r2SCAN+rVV10 gives VS2 (P-3m1) (+2.4% biaxial strain in the (0001) plane) a volume of 17.6 Å³ per atom.
r2SCAN predicts that Be$_{4}$CuP$_{3}$ (#187) (under 1 GPa pressure) has a volume of 12.7 Å³ per atom.
MACE-MPA-0 (machine-learned potential) gives Ag$_{3}$Al$_{2}$Cu$_{3}$ (#166) a volume of 14.9 Å³ per atom.
HSE06 gives moschelite (mercury(I) iodide) a calculated smallest direct gap of 2.620 eV.
MS2 predicts that GeSiTaZr (#25) has a density of states within about 0.2 eV of the Fermi level of 0.411 states/eV per atom.
PBEsol gives Cs$_{2}$I$_{6}$LiSb (#225) (biaxially strained by -0.75% in the (001) plane) a calculated smallest direct gap of 2.134 eV.
r2SCAN predicts that cubic strontium hafnium oxide (remark: doubtful) has a hole mass (harmonic mean over directions) of 1.245 m_e.
r2SCAN+rVV10 gives sodium lanthanum titanate (NaLaTi$_{2}$O$_{6}$) (#123) (biaxially strained by +2% in the (110) plane) a calculated band gap of 2.29 eV.
PET-OMat-S (machine-learned potential) gives Cu$_{3}$NaRu$_{2}$S$_{6}$ (#12) a formation energy of -0.27 eV per atom.
rev-vdW-DF2 gives ClPSb$_{2}$ (#156) a volume of 26.0 Å³ per atom.
PET-OMat-S (machine-learned potential) predicts that HgPbSSe (#25) (remark: without LO-TO splitting) has a highest zone-center phonon of 239 cm⁻¹.
PBEsol predicts that CP$_{2}$Th (#166) has a density of states within about 0.4 eV of the Fermi level of 0.470 states/eV per atom.